Calculated properties

At the PBEsol level, Sn3Ge2C (I-4m2) ([001] axis strained uniaxially by -1%) shows a N(E) within ~0.2 eV of E_F of 0.163 states/eV per atom, an E_strain of 0.510 meV atom⁻¹ and a uniaxial stress (tension positive) of -0.673 GPa.

At the PBEsol level, SnInNb6 (Pm-3) (ε = +2% along [001], all other strain components zero) shows a N(E) within ~0.2 eV of E_F of 1.475 states/eV per atom, an E_strain of 5.323 meV atom⁻¹ and a uniaxial stress (tension positive) of 4.442 GPa.